Calculated properties

| compound | space group | case | method | remark | result |
|---|---|---|---|---|---|
| m-ZrO2 | - | La atom occupying a Zr lattice site next to a C atom occupying an O lattice site (La_Zr–C_O), charge -1, on the O site with 4 Zr at 2.15 to 2.27 Å | DFT (r2SCAN) | such values missed their lab check | initial-state O 1s binding-energy shift from the perfect crystal (one atom 2.4 Å from the defect's centre, the lower in value of 2 sorts there) -0.45 eV; initial-state O 1s binding-energy shift from the perfect crystal (one atom 2.4 Å from the defect's centre, the higher in value of 2 sorts there) -0.25 eV; initial-state O 1s binding-energy shift from the perfect crystal (one atom 2.7 Å from the defect's centre) 1.20 eV; initial-state O 1s binding-energy shift from the perfect crystal (one atom 2.9 Å from the defect's centre) -0.42 eV; initial-state O 1s binding-energy shift from the perfect crystal (one atom 3.0 Å from the defect's centre) -0.44 eV; initial-state O 1s binding-energy shift from the perfect crystal (one atom 3.1 Å from the defect's centre) -0.25 eV |
| monoclinic Ga2O3 | - | F atom occupying an O lattice site next to a Ca atom occupying a Ga lattice site (F_O–Ca_Ga), charge 0, on the O site with 3 Ga at 1.84 to 1.94 Å and the Ga site with 6 O at 1.94 to 2.07 Å | DFT (r2SCAN) | such values missed their lab check | initial-state O 1s binding-energy shift from the perfect crystal (one atom 2.4 Å from the defect's centre) -0.24 eV; initial-state O 1s binding-energy shift from the perfect crystal (one atom 2.5 Å from the defect's centre, the lower in value of 2 sorts there) -0.87 eV; initial-state O 1s binding-energy shift from the perfect crystal (one atom 2.5 Å from the defect's centre, the higher in value of 2 sorts there) -0.52 eV; initial-state O 1s binding-energy shift from the perfect crystal (one atom 2.7 Å from the defect's centre) -0.79 eV; initial-state O 1s binding-energy shift from the perfect crystal (one atom 2.8 Å from the defect's centre) 0.50 eV; initial-state O 1s binding-energy shift from the perfect crystal (one atom 3.0 Å from the defect's centre) 0.17 eV |
| HfZrO4 | Pc | La on Zr's site next to Sr on Hf's site, polar orthorhombic phase, Hf and Zr in alternate (001) planes, charge -1 | DFT (r2SCAN) | such values missed their lab check | initial-state O 1s binding-energy shift from the perfect crystal (one atom 3.9 Å from the defect's centre) -0.16 eV; initial-state O 1s binding-energy shift from the perfect crystal (mean over 2 atoms 4.1 Å from the defect's centre, the lower in value of 2 sorts there) -0.46 eV; initial-state O 1s binding-energy shift from the perfect crystal (one atom 4.1 Å from the defect's centre, the higher in value of 2 sorts there) -0.38 eV |